When interstitial vanadium (V, which isn't a vacancy) in diamond-cubic Ge (Fd-3m) (net spin 3 μB at charge +2 and 4 μB at charge +1) is calculated with HISS (remark: such barriers missed their lab check, and real ones can be far lower), the classical capture barrier from the configuration-coordinate curves (hole capture at charge +1) is 2.42 eV.

When O at a subsurface interstitial site of Rh(100) (weakest-bound O at 10.4 atoms/nm² (6/cell), most stable site at 2.15–4.3 Å depth, others still adsorbed) is calculated with rev-vdW-DF2 (remark: the layer reconstructs the surface, and other reconstructions may be lower), the height of O above the clean surface's top atoms is -2.63 Å, the distance from O to the nearest Rh is 1.93 Å, the distance from O to the nearest other O of the layer is 4.16 Å and the Bader charge of O is -0.80 e.

We ran HSE06 on missing O atom near the interface of amorphous SiO<sub>2</sub> with amorphous InGaZnO<sub>4</sub> (distance to interface 1 = 0.8 Å, in a-InGaZnO<sub>4</sub>, nearest neighbors 1 × Ga, 1 × In, 1 × Si) (remark: one site in one model; a metastable level; the glass itself may hold the carrier; this method missed its lab check; includes rebonding) and found that its vertical level above valence band of amorphous InGaZnO4 (charge 0 to +1) is 0.69 eV, its relaxation energy after the vertical transition (charge 0 to +1) is 1.92 eV and its mass-weighted displacement ΔQ between the charge states (+1/0) is 24.1 amu^½ Å.

We ran HSE06 on r2SCAN+rVV10 geometries on a slab model of the monoclinic ZrO<sub>2</sub> (111) surface (P21/c, free-standing, 3 cation layers) (unpassivated) (remark: not checked against measurements; the k-mesh can miss a band edge) and found that its electron affinity (from the bulk band edge, mean of both faces) is 2.69 eV.

We ran RPBE//rev-vdW-DF2 on the reaction CH3CH2CHC* → CH3CHCHC* + H* on Ni/Si-terminated NiSi(111) and found that its activation barrier from the adsorbed reactant is 1.23 eV.

We ran optB88-vdW//r2SCAN+rVV10 on the reaction Ru(EtCp)2 → C14H17Ru* + H* (by C-H scission, with the H going to the surface's N; Ru(EtCp)2 = bis(ethylcyclopentadienyl)ruthenium) on clean TiN(100) surface (1.16 nm² of surface per supercell) (remark: r2SCAN+rVV10 missed its lab check on barriers; crowded by its periodic images) and found that its transition-state energy (relative to the separated reactants) is -0.03 eV.

When the [Co(CH<sub>2</sub>N<sub>5</sub>)(OH)(H<sub>2</sub>O)<sub>3</sub>] species in an aqueous medium (trigonal bipyramidal, quartet, ligand bound by 1 ring N; ligand, in any protonation state: 5-aminotetrazolate) is calculated with B3LYP-D4/C-PCM with no outer waters, the bond length from Co to the ligand's ring N is 2.046 Å, the bond length from Co to hydroxide is 1.900 Å, the shortest bond length from Co to water is 2.082 Å and the longest bond length from Co to water is 2.300 Å.

When MoF<sub>6</sub> on hydroxylated rutile SnO<sub>2</sub> (110) with 4.7 on-top OH and 4.7 bridging OH groups per nm² (not dissociated, surface concentration 0.78E14 cm-2) is calculated with r2SCAN+rVV10, the shortest bond from adsorbate Mo to surface O is 2.06 Å, the shortest hydrogen bond (O-H···F, from the surface's H to the acceptor) is 1.75 Å and the largest change in Mo-F bond length on adsorption is 0.115 Å.